Simulation summary

post-aragonite CaCO3 [Pmmn] / a search for other structures (r2SCAN, from learned potentials' guesses) / height above the crystal of the lowest other structure that a search finds: -139 meV per atom
rhombohedral Ni₉Ca₅ [R3m] / a search for other structures (r2SCAN, from learned potentials' guesses) / height above the crystal of the lowest other structure that a search finds: 6 meV per atom
tetragonal FeNaS₂ [I4̄2d] / a search for other structures (r2SCAN, from learned potentials' guesses) / height above the crystal of the lowest other structure that a search finds: -7 meV per atom
rhombohedral FeMn₃BaF₁₁ [R3c] / a search for other structures (r2SCAN, from learned potentials' guesses) / height above the crystal of the lowest other structure that a search finds: -5 meV per atom
tetragonal Mn₄BaF₁₂ [P4/mmm] / a search for other structures (r2SCAN, from learned potentials' guesses) / height above the crystal of the lowest other structure that a search finds: 0.0 meV per atom
tetragonal Cr₂Ho₂O₇ [I4₁/a] / a search for other structures (r2SCAN+U, from learned potentials' guesses) / height above the crystal of the lowest other structure that a search finds: -4 meV per atom